Calculated properties

Within PBEsol, ScTaO₄ [#36] ((001)-plane biaxial strain: +3%, cell clamped out of plane) is found to have a computed bandgap energy of 3.1 eV.

alpha-SnO [#129] was studied in WC, where its computed bandgap energy equals 0.0 eV. As measured, it has a band gap of 0.7 eV (indirect, approximate).